We ran SevenNet-l3i5 (machine-learned potential) on a neutral Mg-on-Cu antisite defect (Mg_Cu) in orthorhombic Mg3PdCu [No. 63] (30-site supercell, all Δμ = 0 relative to the elemental phases) and found that its formation energy is 0.38 eV.
When a neutral P monovacancy (V_P) (site 1 of 3) in monoclinic In5GaP3As3 [No. 6] (24-site supercell, all Δμ = 0 relative to the elemental phases) is calculated with r2SCAN+rVV10, the formation energy is 2.65 eV.